DFT results

Formula; Symmetry; System; Functional; Linear thermal expansion coefficient at 300 K from molecular dynamics with a DFT-corrected potential [ppm/°C]
AlNOF4; Pc; temperature: 600; PET-MAD corrected by r²SCAN+rVV10, by classical dynamics at 300 K; 31.3
In2 Lu2 Se1 Te3; R3m; temperature: 1200; PET-MAD corrected by r²SCAN, by classical dynamics at 300 K; 24.5